First-principles data

| Formula | Space group | Case | Theory | Remark | ΔEf [eV atom⁻¹] |
|---|---|---|---|---|---|
| Ag2TaNbO6 | R3 | - | MACE-MPA-0 (machine-learned potential) | - | -2.04 |
| Zr2AlC MAX phase | - | - | LDA | doubtful: it includes the strain energy of another functional's geometry | -0.71 |
| La2Co2O3Se2 | I4/mmm | FM | PBEsol | - | -1.92 |
| Ge3SnC4 | P3m1 | - | PBE+D3(BJ) | - | 1.01 |